* tetragonal ordered Ba<sub>0.125</sub>Sr<sub>0.5</sub>Ca<sub>0.375</sub> (space group P4/mmm, no. 123): DFT-r2SCAN elastic constant (C11) 26.1 GPa, elastic constant (C12) -1.0 GPa, elastic constant (C13) 11.6 GPa, elastic constant (C33) 15.1 GPa, elastic constant (C44) 11.9 GPa, elastic constant (C66) 0.2 GPa
* SrLaAgTeSe2 (space group Cmcm): r2SCAN+rVV10 (remark: elastically unstable) elastic constant (C11) 94.7 GPa, elastic constant (C12) 27.5 GPa, elastic constant (C13) 15.1 GPa, elastic constant (C22) 52.9 GPa, elastic constant (C23) 22.5 GPa, elastic constant (C33) 67.1 GPa
* monoclinic Eu<sub>2</sub>Pt<sub>2</sub>In (space group C2/c, no. 15): DFT-r2SCAN elastic constant (C46) 1.6 GPa
* Nb6C3N (space group R3): DFT-r2SCAN elastic constant (C11) 447 GPa, elastic constant (C12) 166 GPa, elastic constant (C13) 197 GPa, elastic constant (C33) 434 GPa, elastic constant (C44) 108 GPa, elastic constant (C14) -16.4 GPa
* AgCrF6 (space group P-1): r2SCAN+U+rVV10 elastic constant (C45) -1.9 GPa, elastic constant (C46) -8.8 GPa, elastic constant (C56) -15.6 GPa
* triclinic C<sub>12</sub>H<sub>8</sub>O<sub>3</sub>S (space group P-1, no. 2): r2SCAN+rVV10 elastic constant (C44) 7.2 GPa, elastic constant (C55) 0.4 GPa, elastic constant (C66) 6.2 GPa, elastic constant (C14) 1.1 GPa, elastic constant (C15) 0.9 GPa, elastic constant (C16) 0.8 GPa
* Y2Au5Zn5 (space group Pmmm): DFT-r2SCAN elastic constant (C44) 42.4 GPa, elastic constant (C55) 40.8 GPa, elastic constant (C66) 34.2 GPa
* triclinic C<sub>6</sub>H<sub>12</sub>CaO<sub>14</sub>P<sub>2</sub> (space group P-1, no. 2): r2SCAN+rVV10 elastic constant (C45) -4.5 GPa, elastic constant (C46) 0.5 GPa, elastic constant (C56) 2.2 GPa
* Cu3PSe3S (space group Cm): DFT-r2SCAN elastic constant (C11) 121 GPa, elastic constant (C12) 39.4 GPa, elastic constant (C13) 64.3 GPa, elastic constant (C22) 127 GPa, elastic constant (C23) 63.9 GPa, elastic constant (C33) 100 GPa
* C18H14N2O4 (space group P-1): r2SCAN+rVV10 elastic constant (C11) 26.9 GPa, elastic constant (C12) 24.2 GPa, elastic constant (C13) 13.2 GPa, elastic constant (C22) 61.7 GPa, elastic constant (C23) 19.0 GPa, elastic constant (C33) 17.1 GPa
* monoclinic Zr<sub>3</sub>CoSi<sub>3</sub> (space group C2/m, no. 12): DFT-r2SCAN elastic constant (C46) 0.4 GPa
* triclinic Ca<sub>2</sub>MnTaO<sub>6</sub> (space group P-1, no. 2): r2SCAN+U elastic constant (C24) -20.3 GPa, elastic constant (C25) 12.1 GPa, elastic constant (C26) -14.7 GPa, elastic constant (C34) -6.4 GPa, elastic constant (C35) 10.4 GPa, elastic constant (C36) -0.5 GPa
* monoclinic CaCuGa (space group C2/m, no. 12): DFT-r2SCAN elastic constant (C11) 91.8 GPa, elastic constant (C12) 30.5 GPa, elastic constant (C13) 41.1 GPa, elastic constant (C22) 135 GPa, elastic constant (C23) 35.9 GPa, elastic constant (C33) 102 GPa
* rhombohedral Ba<sub>3</sub>Ga(BO<sub>3</sub>)<sub>3</sub> (space group R-3, no. 148): DFT-r2SCAN elastic constant (C11) 144 GPa, elastic constant (C12) 57.8 GPa, elastic constant (C13) 65.6 GPa, elastic constant (C33) 208 GPa, elastic constant (C44) 47.8 GPa, elastic constant (C14) 0.9 GPa
* tetragonal thorium oxysulfide (ThOS) (space group P4/nmm, no. 129): DFT-r2SCAN elastic constant (C11) 245 GPa, elastic constant (C12) 96.4 GPa, elastic constant (C13) 105 GPa, elastic constant (C33) 193 GPa, elastic constant (C44) 68.5 GPa, elastic constant (C66) 84.5 GPa
* tetragonal TaPd<sub>2</sub>Pt<sub>5</sub> (space group I4/mmm, no. 139): DFT-r2SCAN elastic constant (C11) 303 GPa, elastic constant (C12) 218 GPa, elastic constant (C13) 205 GPa, elastic constant (C33) 305 GPa, elastic constant (C44) 105 GPa, elastic constant (C66) 109 GPa
* tetragonal NiPtSnO<sub>6</sub> (space group P4<sub>2</sub>nm, no. 102): r2SCAN+U elastic constant (C11) 173 GPa, elastic constant (C12) 136 GPa, elastic constant (C13) 126 GPa, elastic constant (C33) 391 GPa, elastic constant (C44) 86.4 GPa, elastic constant (C66) 154 GPa
* tetragonal Pd<sub>9</sub>Au<sub>2</sub>Sn (space group P4/mmm, no. 123): DFT-r2SCAN elastic constant (C11) 205 GPa, elastic constant (C12) 153 GPa, elastic constant (C13) 161 GPa, elastic constant (C33) 207 GPa, elastic constant (C44) 74.7 GPa, elastic constant (C66) 60.2 GPa
* orthorhombic DyPtSi (space group Pnma, no. 62): DFT-r2SCAN elastic constant (C11) 204 GPa, elastic constant (C12) 80.6 GPa, elastic constant (C13) 93.9 GPa, elastic constant (C22) 257 GPa, elastic constant (C23) 129 GPa, elastic constant (C33) 226 GPa
* monoclinic La<sub>2</sub>Ni<sub>3</sub>Si<sub>2</sub> (space group P2<sub>1</sub>/c, no. 14): DFT-r2SCAN elastic constant (C46) -5.8 GPa
* Ag2InSn (space group Amm2): DFT-r2SCAN elastic constant (C11) 81.9 GPa, elastic constant (C12) 57.8 GPa, elastic constant (C13) 60.9 GPa, elastic constant (C22) 65.7 GPa, elastic constant (C23) 57.9 GPa, elastic constant (C33) 113 GPa
* weberite-type Ag2MgCrF7 (space group Imma): r2SCAN+U elastic constant (C44) 33.6 GPa, elastic constant (C55) 28.7 GPa, elastic constant (C66) 27.8 GPa
* orthorhombic NbVNi (space group Amm2, no. 38): DFT-r2SCAN elastic constant (C44) 81.3 GPa, elastic constant (C55) 75.7 GPa, elastic constant (C66) 81.2 GPa
* monoclinic rubidium lanthanum tungstate (RbLaW<sub>2</sub>O<sub>8</sub>) (space group C2/m, no. 12): DFT-r2SCAN elastic constant (C44) 21.3 GPa, elastic constant (C55) 36.7 GPa, elastic constant (C66) 46.3 GPa, elastic constant (C15) 9.2 GPa, elastic constant (C25) 5.2 GPa, elastic constant (C35) -1.7 GPa
* monoclinic Sr<sub>2</sub>SiSe<sub>2</sub>S<sub>2</sub> (space group P2<sub>1</sub>/m, no. 11): r2SCAN+rVV10 elastic constant (C46) -2.7 GPa
* orthorhombic CeSi<sub>3</sub>N<sub>5</sub> (space group P2<sub>1</sub>2<sub>1</sub>2<sub>1</sub>, no. 19): DFT-r2SCAN elastic constant (C11) 351 GPa, elastic constant (C12) 114 GPa, elastic constant (C13) 109 GPa, elastic constant (C22) 350 GPa, elastic constant (C23) 112 GPa, elastic constant (C33) 223 GPa
* tetragonal Cu<sub>2</sub>PdSnSe<sub>4</sub> (space group I-42m, no. 121): DFT-r2SCAN (remark: elastically unstable) elastic constant (C11) 61.6 GPa, elastic constant (C12) 73.5 GPa, elastic constant (C13) 59.8 GPa, elastic constant (C33) 87.5 GPa, elastic constant (C44) 9.6 GPa, elastic constant (C66) 25.7 GPa
* BaSmFe2O5 (space group P4/mmm): r2SCAN+U elastic constant (C11) 276 GPa, elastic constant (C12) 159 GPa, elastic constant (C13) 73.1 GPa, elastic constant (C33) 202 GPa, elastic constant (C44) 68.1 GPa, elastic constant (C66) 127 GPa
* Ca3Cu3(PO4)4 (space group P21/c): DFT-r2SCAN elastic constant (C46) -4.0 GPa
* monoclinic Ca<sub>4</sub>Cu (space group C2/m, no. 12): DFT-r2SCAN elastic constant (C11) 30.0 GPa, elastic constant (C12) 7.6 GPa, elastic constant (C13) 22.0 GPa, elastic constant (C22) 42.2 GPa, elastic constant (C23) 14.4 GPa, elastic constant (C33) 28.2 GPa
* orthorhombic SrHf<sub>2</sub>N<sub>3</sub> (space group Immm, no. 71): DFT-r2SCAN elastic constant (C11) 222 GPa, elastic constant (C12) 87.4 GPa, elastic constant (C13) 94.5 GPa, elastic constant (C22) 372 GPa, elastic constant (C23) 123 GPa, elastic constant (C33) 304 GPa
* tetragonal Ba<sub>2</sub>RuCuN (space group P4/mmm, no. 123): r2SCAN+rVV10 elastic constant (C11) 104 GPa, elastic constant (C12) 22.2 GPa, elastic constant (C13) 22.8 GPa, elastic constant (C33) 298 GPa, elastic constant (C44) 15.2 GPa, elastic constant (C66) 16.3 GPa